Calculated properties

Compound & Space group & Theory & Result \\
\hline
molybdenum ditelluride (MoTe$_{2}$) & P6$_{3}$mc, hexagonal & r²SCAN+rVV10 & nearest neighbours (Mo–Te) 2.72 Å \\
CrPuO3 & Pnma & r²SCAN & nearest neighbours (Cr–O) 1.96 Å; nearest neighbours (Pu–O) 2.36 Å \\